Simulation summary

Task: estimate the DFT (PBEsol) result for monoclinic Sc2AlN3 [C2/m, #12] (remark: doubtful: the gap is so narrow that the bands may be inverted).
Answer: average electron effective mass 0.28 m₀

Q: What does DFT (r2SCAN) give for orthorhombic calcium disulfide (CaS2) [Immm, #71]?
A: The average electron effective mass is 0.34 m₀.

Q: What does TASK give for trigonal CsNaCd2As2 [P-3m1, #164]?
A: The average electron effective mass is 0.09 m₀.

Task: estimate the hybrid DFT (HSE06) result for tetragonal Ga2Se5 [I4/m, #87].
Answer: average electron effective mass 0.24 m₀

Task: estimate the SOGGA11 result for tetragonal ZnIn2SnP4 [I-42m, #121].
Answer: average electron effective mass 0.05 m₀

Task: estimate the BEEF-vdW result for BaMg3O4 [Cmmm].
Answer: average electron effective mass 0.30 m₀

Task: estimate the mBJ result for orthorhombic PbCd2S3 [Imm2, #44].
Answer: average electron effective mass 0.89 m₀

Q: What does hybrid DFT (HSE06) give for rhombohedral SrSnF6 [R-3, #148]?
A: The average electron effective mass is 0.67 m₀.

Q: What does hybrid DFT (HSE06) give for monoclinic B4NP2As [Cm, #8]?
A: The average electron effective mass is 0.36 m₀.

Task: estimate the hybrid DFT (HSE06) result for orthorhombic BeCdSe2 [Pmc21, #26].
Answer: average electron effective mass 0.17 m₀

Task: estimate the DFT (r2SCAN) result for LiCa2AlO4 [I-42m].
Answer: average electron effective mass 0.46 m₀

Task: estimate the DFT (r2SCAN) result for orthorhombic Ga2Al3P3Bi2 [Imm2, #44] (remark: doubtful).
Answer: average electron effective mass 0.09 m₀

Task: estimate the DFT (LDA) result for monoclinic CsKC8N6 [Cm, #8] (remark: doubtful).
Answer: average electron effective mass 3.27 m₀

Task: estimate the DFT (PBEsol) result for BaSrBiVO6 [R3] (remark: doubtful).
Answer: average electron effective mass 2.06 m₀

Q: What does DFT (PBEsol) give for monoclinic Li2BiSbS4 [P2/m, #10]?
A: The average electron effective mass is 0.26 m₀.

Q: What does DFT (PBEsol) give for monoclinic BaBi2S3O3 [Cm, #8] (remark: doubtful: the gap is so narrow that the bands may be inverted)?
A: The average electron effective mass is 0.20 m₀.

Task: estimate the TASK result for ZrIrSb [F-43m].
Answer: average electron effective mass 0.41 m₀

Q: What does DFT (PBEsol) give for cubic CsK2P [Fm-3m, #225]?
A: The average electron effective mass is 0.17 m₀.

Q: What does DFT (LDA) give for tetragonal Ba2TlSbO6 [I4/m, #87]?
A: The average electron effective mass is 0.34 m₀.

Q: What does WC give for cubic LiTiRhSi [F-43m, #216]?
A: The average electron effective mass is 0.73 m₀.

Task: estimate the SCAN+rVV10 result for Na2CdSiSe2Te2 [C2].
Answer: average electron effective mass 0.18 m₀

Task: estimate the DFT (r2SCAN) result for rhombohedral PbCd5Te5S [R3, #146].
Answer: average electron effective mass 0.18 m₀

Q: What does r2SCAN+D4 give for monoclinic AgAuBi2O4 [C2/m, #12]?
A: The average electron effective mass is 0.35 m₀.

Task: estimate the SCAN+rVV10 result for Al3P2As [P-4m2].
Answer: average electron effective mass 0.30 m₀

Task: estimate the LAK result for Cs4BeBi2 [R-3m].
Answer: average electron effective mass 0.26 m₀

Q: What does DFT (r2SCAN) give for orthorhombic KY2F7 [Cmmm, #65]?
A: The average electron effective mass is 0.61 m₀.

Task: estimate the DFT (LDA) result for monoclinic MgCd3SeSTe2 [Pm, #6].
Answer: average electron effective mass 0.09 m₀

Task: estimate the r2SCAN+D3(BJ) result for trigonal Ti2Sn3S7Se3 [P3m1, #156].
Answer: average electron effective mass 0.95 m₀

Task: estimate the DFT (LDA) result for rhombohedral BeHgCd2S4 [R3m, #160].
Answer: average electron effective mass 0.11 m₀

Q: What does DFT (PBEsol) give for triclinic SrCu2GeS3Se [P1, #1]?
A: The average electron effective mass is 0.42 m₀.

Task: estimate the r2SCAN+SOC result for tetragonal AgGa2AsSe2 [I-4m2, #119] (remark: doubtful: the gap is so narrow that the bands may be inverted).
Answer: average electron effective mass 0.06 m₀

Q: What does DFT (PBEsol) give for rhombohedral Rb2InBiCl6 [R3, #146]?
A: The average electron effective mass is 0.58 m₀.